Computed values

Within MACE-MPA-0 (machine-learned potential), NbTiGe2Si2 (space group C2, #5) is found to have a ΔE_f of -0.46 eV/atom.
Within PBEsol on HSE06 bands with spin–orbit coupling, KRhO2 (space group R3m) is found to have a one-third of the trace of the electron mobility tensor at 300 K of 19.86 cm²/(V s), a basal-plane electron mobility at 300 K of 22.78 cm²/(V s) and a mobility of electrons parallel to the c axis at T = 300 K of 14.02 cm²/(V s).
CaIrCuSi2 (space group I-4m2) was studied in PBEsol, where its lowest q = 0 optical phonon frequency ν_opt (minus sign if imaginary) equals 130.7 cm-1, its ρ_ab (phonon-limited, 300 K) equals 13.42 micro-ohm cm, its phonon-induced electrical resistivity in the c direction at 300 K equals 16.27 micro-ohm cm, its electron-phonon coupling constant λ equals 0.309 and its electron mean free path at 300 K equals 9.399 nm.
Al4GeHfO10 (space group Amm2) was studied in PET-MAD-S 1.6 (machine-learned potential), where its lowest q = 0 optical phonon frequency ν_opt (minus sign if imaginary) equals 110.6 cm-1.
Within r²SCAN, tetragonal AgTmTe2 is found to have a N(E) within ~0.2 eV of E_F of 0.713 states/eV per atom, a degree of spin polarisation around E_F of -59.67 % and a highest spin magnetic moment among all atomic sites of 1.629 μB.
Within HSE06, Tl2Fr2IBr3 (space group Pm, #6) is found to have a CBM effective mass of 0.43 m_0.
Within PBEsol, Ni2Ag3 (space group R-3m) is found to have an isotropic aggregate V_S of 2.260 km s⁻¹ and a θ_D from the mean sound velocity of 312.3 K.
In4GaP5 (space group I-4) (-4.5% uniaxial strain along [100]) was studied in r²SCAN, where its cell volume per atom equals 24.2 Å³/atom.
AgTiHf2 (space group P4/mmm, #123) was studied in HSE06, where its N(E) within ~0.2 eV of E_F equals 0.532 states/eV per atom and its average electron speed at the Fermi level equals 2.966 10⁵ m/s.
Ga5P2As3 (space group C2, #5) was studied in SevenNet-0 (machine-learned potential), where its shear modulus (VRH average) equals 29.87 GPa, its isotropic Young's modulus in the Voigt–Reuss–Hill (VRH) scheme equals 78.00 GPa, its VRH Poisson's ratio equals 0.306, its estimated Vickers hardness (empirical correlation) equals 4.510 GPa, its longitudinal sound velocity v_l (polycrystalline) equals 4.770 km s⁻¹ and its isotropic aggregate V_S equals 2.523 km s⁻¹.
Al3NiTi2 (space group R-3m, #166) was studied in LDA, where its cell volume per atom equals 14.2 Å³/atom.
Pb2MgSnTe4 (space group P2/m) was studied in r²SCAN, where its lowest q = 0 optical phonon frequency ν_opt (minus sign if imaginary) equals 29.76 cm-1.
BaB2PbO6 (space group R-3, #148) was studied in HSE06, where its calculated lowest direct band-gap energy E_dir equals 4.097 eV.
Ru2W3NbC3 (space group P3m1, #156) was studied in r²SCAN, where its N(E) within ~0.2 eV of E_F equals 0.604 states/eV per atom.
Within optB86b-vdW, tetradymite-type Bi2Te2Se (space group R-3m) (+1.5% uniaxial strain along [1-100]) is found to have an energy difference ΔE with respect to the unstrained lattice of 1.148 meV/atom and a uniaxial stress (+ tensile, − compressive) of 0.760 GPa.
Within PBEsol, Zr4CN3 (space group R-3m) (at 3 GPa) is found to have a cell volume per atom of 11.9 Å³/atom.
Within LAK, AgLaYAl (space group F-43m) (on the lattice of MgLaYAl) is found to have a calculated band gap E_g of 0.00 eV.
TiIrAg2 (space group P4/mmm) was studied in SCAN, where its ΔE_f equals -0.09 eV/atom.
Within rSCAN, Ag2PtZr (space group Cmcm, #63) (remark: doubtful: it includes the strain energy of another functional's geometry) is found to have a ΔE_f of -0.41 eV/atom.
Within PET-MAD-S 1.6 (machine-learned potential), ZnAgAuPt (space group P4mm, #99) is found to have a ΔE_f of -0.28 eV/atom.
InLaSi2 (space group P-3m1, #164) (under biaxial strain of -4.5% in the (11-20) plane, other dimensions fixed) was studied in PET-OMAD-S (machine-learned potential) (remark: without LO-TO splitting), where its maximum zone-center phonon frequency (no LO-TO splitting) equals 370 cm-1.
Al2Au2SSe3 (space group C2, #5) was studied in PET-OMAD-S (machine-learned potential), where its compression modulus equals 39 GPa.
Within HLE17, Ga5PAs4 (space group I-4, #82) is found to have a CBM effective mass of 0.05 m_0.
Zr4Si2CN (space group P-3m1, #164) (using the Ti4Si2CN cell parameters) was studied in HSE06, where its N(E) within ~0.2 eV of E_F equals 0.247 states/eV per atom.
ScCdSbTe (space group R3m, #160) was studied in PET-OMat-S (machine-learned potential), where its lowest q = 0 optical phonon frequency ν_opt (minus sign if imaginary) equals 20.63 cm-1.
Within G0W0+BSE, Nb2Ca2O7 (space group C2/m, #12) is found to have an E_B of the lowest-lying direct exciton of 1.584 eV, a lowest optically allowed excitonic transition energy of 5.484 eV and an index of refraction at 589 nm (excitons included) of 1.875. In the lab, Nb2Ca2O7 (P21) shows a refractive index of 1.97 (single crystal, least principal value).
Within PBEsol, GaAlTa4 (space group I422, #97) is found to have a bulk resistivity at room temperature of 46.2 micro-ohm cm.
Within PET-MAD-S 1.6 (machine-learned potential), zinc-blende ZnSe (ε = +3% along [111], all other strain components zero) is found to have an energy difference ΔE with respect to the unstrained lattice of 6.769 meV/atom and a uniaxial stress (+ tensile, − compressive) of 3.167 GPa.
Within AM05, Cu2YLaO4 (space group P-3m1, #164) is found to have a calculated lowest direct band-gap energy E_dir of 2.662 eV.
Sn2NbSr3O9 (space group P-3m1, #164) was studied in MACE-MPA-0 (machine-learned potential), where its lowest q = 0 optical phonon frequency ν_opt (minus sign if imaginary) equals -127.0 cm-1.
FeCaSrBaO5 (space group Imm2, #44) (P = 4 GPa) was studied in PBEsol, where its N(E) within ~0.2 eV of E_F equals 0.395 states/eV per atom, its degree of spin polarisation around E_F equals -88.40 % and its highest spin magnetic moment among all atomic sites equals 2.213 μB.
Within PBEsol, Ag3AuNi2 (space group P4/mmm, #123) is found to have a N(E) within ~0.2 eV of E_F of 1.021 states/eV per atom, a degree of spin polarisation around E_F of -35.03 %, a shear modulus (VRH average) of 42.42 GPa, an isotropic Young's modulus in the Voigt–Reuss–Hill (VRH) scheme of 116.6 GPa, a single-crystal elastic constant C11 of 218.6 GPa and a single-crystal elastic constant C12 of 110.8 GPa.